Computed values

OFR2 run on Zr5BSn3 (P63/mcm) finished: DOS within ~0.4 eV of E_F = 0.610 states/eV per atom
optB88-vdW run on ordered PdIn0.5Ga0.5 (P63/mmc, No. 194), tin substituting for indium, 1 out of 8 finished: DOS within ~0.4 eV of E_F = 0.279 states/eV per atom
HSEsol run on MgLa2MoO6 (C2/m) finished: DOS within ~0.4 eV of E_F = 0.003 states/eV per atom, highest spin moment of any atom = 1.161 μB
vdW-DF2 run on Pd13Te3 (Fd-3m, No. 227), nickel substituting for palladium (next to 1 Te), 1 out of 26 finished: DOS within ~0.4 eV of E_F = 0.628 states/eV per atom